First-principles data

Compound	Space group	Case	Method	Remark	Softest optical mode frequency at q = 0 (negative if unstable) [cm^-1]
IrCu5	No. 12	-	SevenNet-0 (machine-learned potential)	-	71.82
Cd4HgS2Te3	No. 8	-	Stillinger-Weber (force field)	-	58.43
Be5ZnO6	No. 8	-	SevenNet-0+D3(BJ) (machine-learned potential)	-	129.9
InAuSb2	No. 156	-	PBE	-	20.70
Sn2InTaO6	No. 123	-	r2SCAN+rVV10	-	-229.8
GaBP2	No. 156	-	SevenNet-0 (machine-learned potential)	-	139.0
GeC	No. 194	at 0.5 GPa	MACE-MPA-0+D3(BJ) (machine-learned potential)	-	-79.48
Cd2HgS2Se	No. 156	+0.8% isotropic strain within the (0001) plane	Stillinger-Weber (force field)	-	54.70
SnSSe	-	2D form	LDA	-	136.7
löllingite-type RuAs2	-	+2% isotropic strain within the (001) plane	PBE	-	120.8
InGaPSb	No. 25	-0.8% isotropic strain within the (001) plane	PET-OMAD-S+D3(BJ) (machine-learned potential)	-	50.06
Ti2PtAu	P4/mmm	-	PET-OMat-S (machine-learned potential)	-	69.85
ThB6	No. 221	+1.6% isotropic strain within the (001) plane	PBEsol	-	163.6
AgCuSn2	No. 164	-	PBE	-	88.03
LuTaO4	No. 141	-	PET-OMAD-S (machine-learned potential)	-	-64.58
BaZrTe3	No. 194	-	PET-OMat-S (machine-learned potential)	-	-52.69
wurtzite HgSe	No. 186	with the lattice vectors of CdSe	SevenNet-0 (machine-learned potential)	-	15.51
SnGePb6	Amm2	-	MACE-MPA-0 (machine-learned potential)	doubtful: it relaxed to a cell whose proportions differ from the given one's by over 8%	23.03
CaF2-type NiSi2	-	+1.2% [001] uniaxial strain	PET-OMat-S (machine-learned potential)	-	280.1
HgZnS2	No. 156	uniaxially strained by +3% along [11-20], zero transverse strain	SevenNet-l3i5 (machine-learned potential)	-	44.03
SnPtS2Te2	No. 8	-	PET-MAD-S 1.6 (machine-learned potential)	-	56.36
Ge5SnN8	I-4	-	SevenNet-l3i5+D3(BJ) (machine-learned potential)	-	101.8
CdZnS2	No. 160	-	PBEsol	-	52.32
PbSi2Ge3	No. 119	-	r2SCAN	-	48.44